Calculated properties

When Zn2InBi2 in I4/mmm (on the lattice of Zn2InSb2) is calculated with HSEsol+SOC, the theoretical band gap is 0.00 eV.
We ran hybrid DFT (HSE06) on ZnS in P3m1 (at 6 gigapascals) and found that its theoretical band gap is 3.61 eV. In the lab, ZnS (phase not stated) at ambient pressure shows a band gap of 3.68 eV (300 K).
We ran GFN1-xTB (tight binding) on SbB3N4 in Amm2 and found that its theoretical band gap is 0.00 eV.
We ran hybrid DFT (HSE06) on In4AlP4Sb in Imm2 and found that its theoretical band gap is 0.99 eV.
We ran CAM-B3LYP on Cs2TaSBr5 in I4mm and found that its theoretical band gap is 5.93 eV.
When Mo2ReSnS8 in Amm2 is calculated with rVV10, the theoretical band gap is 0.00 eV.
We ran PBEsol+D3(BJ) on BiSb3S2Se2Te2 in Pm (-3.6% uniaxial strain along [100], other dimensions held) and found that its theoretical band gap is 0.23 eV.
We ran HSE12s on Y5ScNi2Zn4 in C2/m and found that its theoretical band gap is 0.00 eV.
When trirutile-type Li2TiF6 (+2.4% (100) biaxial strain, out-of-plane dimension fixed) is calculated with GW (G0W0 from r2SCAN), the theoretical band gap is 8.79 eV.
When Cd2STe in R3m (R3m order with 12% unlike pairs) is calculated with DFT (r2SCAN), the theoretical band gap is 0.28 eV.
When GaAlS3 in Cmc21 is calculated with HSE12, the theoretical band gap is 3.83 eV.
We ran hybrid DFT (HSE06) on Sc4InY2Sb7 in R-3m (at 4.5 gigapascals) and found that its theoretical band gap is 0.00 eV.